At the rev-vdW-DF2 level, bond scission in Mo(NH3)P(PF3)2* to give Mo(NH3)P(PF3)* and PF3* on a β-Mo2N(001) slab terminated by Mo and N atoms (remark: this method missed its lab check; only an estimate, as no saddle converged) shows an activation barrier from the adsorbed reactant of 1.11 eV. At the LAK on r2SCAN geometries level, a Zn atom (neighbours O at 1.94, 1.99 and 2.00 Å; H at 1.74 Å; nearest metal In at 2.85 Å; 1.74 Å from the defect) at an O vacancy holding one H (charge 0; as H on metal; the missing O was bonded to 2 In and 1 Zn; nearest metals In at 1.9 Å, Zn at 2.0 Å, In at 2.5 Å, Ga at 3.3 Å and In at 3.5 Å) in amorphous In-Ga-Zn oxide (In:Ga:Zn = 3:1:1) (remark: a learned potential made the glass; it may ionize in a larger cell; this form is never the stable one in HSE06) shows a net s spin on the atom (in its PAW sphere) of -0.003 electrons, a net p spin on the atom (in its PAW sphere) of 0.006 electrons and a net d spin on the atom (in its PAW sphere) of 0.015 electrons. At the r2SCAN level, the metal atom (of those within 4 Å) whose 1s level changes most at an O vacancy (charge +2) in amorphous indium gallium zinc oxide with an atomic ratio of In:Ga:Zn = 1:2:1 (remark: such values missed their lab check; a learned potential made the glass; some sites include a lasting rearrangement of the glass) shows a size of the quadrupole coupling C_Q of ⁶⁷Zn (mean over 12 sites where that is Zn) of 43.2 MHz, a size of the quadrupole coupling C_Q of ⁶⁷Zn (lowest of 12 sites where that is Zn) of 22.0 MHz, a size of the quadrupole coupling C_Q of ⁶⁷Zn (highest of 12 sites where that is Zn) of 60.6 MHz, a scatter (1σ) of the size of the quadrupole coupling C_Q of ⁶⁷Zn (over 12 sites where that is Zn) of 12.5 MHz, a size of the quadrupole coupling C_Q of ⁶⁷Zn (mean over the 6 sites where it's bonded to 3 O) of 52.7 MHz and a size of the quadrupole coupling C_Q of ⁶⁷Zn (mean over the 6 sites where it's bonded to 4 O) of 33.7 MHz. At the rev-vdW-DF2 level, adsorbed CH3CH2CH2CH on Al/Ru-terminated RuAl(110) (remark: some starts fell apart, so it may be short-lived) shows a shortest bond from adsorbate C to surface Ru of 2.06 Å, a shortest bond from adsorbate C to surface Al of 2.22 Å, a shortest bond from adsorbate H to surface Ru of 1.83 Å, a longest C-C bond length within the adsorbate of 1.53 Å and a C-H bond length within the adsorbate of 1.22 Å. At the r2SCAN level, an SnS-type monolayer of SnSiSSe (Si and S above, Sn and Se below) (uniform polarization reversal at fixed lattice) (remark: not checked against measurements; the gap closes away from the polar form, so it's sensitive to the k-mesh) shows a switching barrier of 1001.85 meV per 4-atom cell. At the optB88-vdW//rev-vdW-DF2 level, NH2NH adsorbed on Ir(111) precovered with 1.9 (Cp) per nm² (1.61 nm² cell) (remark: the same calculation in rev-vdW-DF2 missed its lab check on clean surfaces; the layer has a lower arrangement that the search missed; the clean surface's cell may differ in width) shows a change in adsorption energy from the clean surface (positive if weaker) of 0.44 eV. At the PBEsol on HSE06 geometries level, copper incorporated on the lanthanum sublattice in hexagonal La2O3 [P-3m1] (charge +1, spin 1/2, about C1 symmetry, nucleus: La with 7 O at 2.33 to 2.81 Å, 2.81 Å from the atom with the most spin) (remark: a lower, rearranged state exists; the isotropic part lacks core polarization) shows an isotropic ¹³⁹La hyperfine coupling a of -12.2 MHz and an axial ¹³⁹La hyperfine coupling b (A∥ = a + 2b) of -0.86 MHz. At the HSE06 on r2SCAN geometries level, a Zn atom (bonded to 4 O at 1.95 to 2.04 Å) in amorphous In-Ga-Zn oxide (In:Ga:Zn = 1:1:4) (defect-free, quenched sample 5) (remark: such values missed their lab check; a learned potential made the glass; the sign means little, as η is near 1) shows a quadrupole coupling C_Q of ⁶⁷Zn of -18.3 MHz.